the reaction hfac* + CH3OH* → Hhfac* + CH3O* on Rh(211), Hhfac: hexafluoroacetylacetone (enol), hfac: hexafluoroacetylacetonate; harmonic transition-state theory on r²SCAN+rVV10//rev-vdW-DF2 (remark: the same calculation in rev-vdW-DF2 missed its lab check on barriers; the slab's lower magnetic state isn't used); lg(kf/s⁻¹) at 200 °C, site-normalised, unit coverages 8.5; lg(kf/s⁻¹) at 300 °C, site-normalised, unit coverages 9.1; lg(kf/s⁻¹) at 400 °C, site-normalised, unit coverages 9.6; log10 of the reverse rate coefficient in s⁻¹ per surface site at 300 °C, for unit coverages of the reacting species 7.0
CHCHCHCHC(a) → CHCHCHC(a) + CH(a) on the iridium (111) surface; harmonic transition-state theory on optB88-vdW//rev-vdW-DF2 (remark: the same calculation in rev-vdW-DF2 missed its lab check on barriers); log10(kf/s⁻¹) at 200 °C 2.1; log10(kf/s⁻¹) at 300 °C 4.1; log10(kf/s⁻¹) at 400 °C 5.5; log10 of the reverse rate coefficient in s⁻¹ per surface site at 300 °C, for unit coverages of the reacting species 3.4
the reaction CHCC* → CH* + C2* on Ru(10-15); harmonic transition-state theory on r²SCAN+rVV10//rev-vdW-DF2 (remark: the same calculation in rev-vdW-DF2 missed its lab check on barriers); log10(kf/s⁻¹) at 200 °C 1.6; log10(kf/s⁻¹) at 300 °C 3.6; log10(kf/s⁻¹) at 400 °C 5.0; log10 of the reverse rate coefficient in s⁻¹ per surface site at 300 °C, for unit coverages of the reacting species -3.2
the reaction Ti(CH3)Cl2* → Ti(CH3)Cl* + Cl* on Al-terminated Al3Ti(110); harmonic transition-state theory on r²SCAN+rVV10//rev-vdW-DF2 (remark: the same calculation in rev-vdW-DF2 missed its lab check on barriers; may include the slab's own magnetism; no saddle was found on the path); log10(kf/s⁻¹) at 200 °C 8.4; log10(kf/s⁻¹) at 300 °C 9.3; log10(kf/s⁻¹) at 400 °C 10.0; log10 of the reverse rate coefficient in s⁻¹ per surface site at 300 °C, for unit coverages of the reacting species 13.1
SiH2Cl* dissociation to SiHCl* + H* at the (111) surface of nickel; harmonic transition-state theory on rev-vdW-DF2 (remark: this method missed its lab check on barriers); log10(kf/s⁻¹) at 200 °C 11.3; log10(kf/s⁻¹) at 300 °C 11.6; log10(kf/s⁻¹) at 400 °C 11.9; log10 of the reverse rate coefficient in s⁻¹ per surface site at 300 °C, for unit coverages of the reacting species 10.8
CH2C(O)CHCHCH* dissociation to CH2C(O)CHCCH* + H* at the (110) surface of molybdenum; harmonic transition-state theory on RPBE//rev-vdW-DF2; log10(kf/s⁻¹) at 200 °C 8.0; log10(kf/s⁻¹) at 300 °C 9.0; log10(kf/s⁻¹) at 400 °C 9.6; log10 of the reverse rate coefficient in s⁻¹ per surface site at 300 °C, for unit coverages of the reacting species 3.8
the reaction MoO(NH)(OH)* → Mo(NH)(OH)* + O* on Mo/N-terminated β-Mo2N(001); harmonic transition-state theory on r²SCAN+rVV10//rev-vdW-DF2 (remark: the same calculation in rev-vdW-DF2 missed its lab check on barriers); log10(kf/s⁻¹) at 200 °C 3.8; log10(kf/s⁻¹) at 300 °C 5.4; log10(kf/s⁻¹) at 400 °C 6.5; log10 of the reverse rate coefficient in s⁻¹ per surface site at 300 °C, for unit coverages of the reacting species 7.2
cyclo[C(CH3)(SiI2)CHCHCHCH]* → MeCp* + SiI2* on Si-terminated PtSi(011) (b < a < c); harmonic transition-state theory on r²SCAN+rVV10//rev-vdW-DF2 (remark: the same calculation in rev-vdW-DF2 missed its lab check on barriers); log10(kf/s⁻¹) at 200 °C -2.1; log10(kf/s⁻¹) at 300 °C 0.7; log10(kf/s⁻¹) at 400 °C 2.7; log10 of the reverse rate coefficient in s⁻¹ per surface site at 300 °C, for unit coverages of the reacting species 2.9
surface reaction SiH3SiH* → SiH3* + SiH* on the Si termination of TiSi(210) indexed with b < c < a; harmonic transition-state theory on optB88-vdW//rev-vdW-DF2 (remark: the same calculation in rev-vdW-DF2 missed its lab check on barriers); log10(kf/s⁻¹) at 200 °C 8.4; log10(kf/s⁻¹) at 300 °C 9.2; log10(kf/s⁻¹) at 400 °C 9.7; log10 of the reverse rate coefficient in s⁻¹ per surface site at 300 °C, for unit coverages of the reacting species 10.4
the reaction OCHC(O)O* → CHC(O)O* + O* on Cu(111); harmonic transition-state theory on rev-vdW-DF2 (remark: this method missed its lab check on barriers); log10(kf/s⁻¹) at 200 °C -6.9; log10(kf/s⁻¹) at 300 °C -3.6; log10(kf/s⁻¹) at 400 °C -1.3; log10 of the reverse rate coefficient in s⁻¹ per surface site at 300 °C, for unit coverages of the reacting species 5.5
reaction H2* + Cl* → HCl* + H* on Si-terminated hexagonal MoSi2(10-11); harmonic transition-state theory on optB88-vdW//rev-vdW-DF2 (remark: the same calculation in rev-vdW-DF2 missed its lab check on barriers; the surface itself rearranges); lg(kf/s⁻¹) at 200 °C, site-normalised, unit coverages -3.0; lg(kf/s⁻¹) at 300 °C, site-normalised, unit coverages -0.9; lg(kf/s⁻¹) at 400 °C, site-normalised, unit coverages 0.6; log10 of the reverse rate coefficient in s⁻¹ per surface site at 300 °C, for unit coverages of the reacting species 7.2
elementary step SiH3I* → SiH3* + I* on the Si-terminated (011) surface of MnP-type RhSi (axes b < a < c); harmonic transition-state theory on rev-vdW-DF2 (remark: this method missed its lab check on barriers; a pose with a barely broken bond is lower; no saddle was found on the path); log10(kf/s⁻¹) at 200 °C 10.8; log10(kf/s⁻¹) at 300 °C 11.5; log10(kf/s⁻¹) at 400 °C 12.0
AlBr* + H* → HBr* + Al* on Al3Ta(110) (Al termination); harmonic transition-state theory on rev-vdW-DF2 (remark: this method missed its lab check on barriers; the surface itself rearranges; only an estimate, as no saddle converged); lg(kf/s⁻¹) at 200 °C, site-normalised, unit coverages 2.6; lg(kf/s⁻¹) at 300 °C, site-normalised, unit coverages 4.7; lg(kf/s⁻¹) at 400 °C, site-normalised, unit coverages 6.2
elementary step CCN* + * → C2* + N* on tetragonal WSi2(112) with Si termination; harmonic transition-state theory on RPBE//rev-vdW-DF2 (remark: a much lower path may exist); log10(kf/s⁻¹) at 200 °C -8.4; log10(kf/s⁻¹) at 300 °C -4.7; log10(kf/s⁻¹) at 400 °C -2.1; log10 of the reverse rate coefficient in s⁻¹ per surface site at 300 °C, for unit coverages of the reacting species 0.5
CH3NHCH* → CH3NHC* + H* on the Si-terminated CoSi2(111) surface; harmonic transition-state theory on r²SCAN+rVV10//rev-vdW-DF2 (remark: the same calculation in rev-vdW-DF2 missed its lab check on barriers); log10(kf/s⁻¹) at 200 °C 6.3; log10(kf/s⁻¹) at 300 °C 7.7; log10(kf/s⁻¹) at 400 °C 8.7; log10 of the reverse rate coefficient in s⁻¹ per surface site at 300 °C, for unit coverages of the reacting species 5.2
reaction chain-C6* → CCCC* + C2* on Si-terminated C54-TiSi2(111), chain-C6: a chain of bare carbon atoms; harmonic transition-state theory on rev-vdW-DF2 (remark: this method missed its lab check on barriers; the surface itself rearranges); log10(kf/s⁻¹) at 200 °C 3.4; log10(kf/s⁻¹) at 300 °C 5.2; log10(kf/s⁻¹) at 400 °C 6.4; log10 of the reverse rate coefficient in s⁻¹ per surface site at 300 °C, for unit coverages of the reacting species 9.9